DFT results

We ran PBEsol+SOC on an Au-for-W substitution ($\mathrm{Au_{W}}$) in hP12-tungsten diboride (P6$_{3}$/mmc, #194) (25% Au substitution) and found that its N(E) within ~0.4 eV of E$_{F}$ is 0.271 states/eV per atom.
We ran r²SCAN on Pd$_{6}$AuCu$_{2}$Sn$_{3}$ (Pmmm, #47) and found that its N(E) within ~0.4 eV of E$_{F}$ is 0.426 states/eV per atom.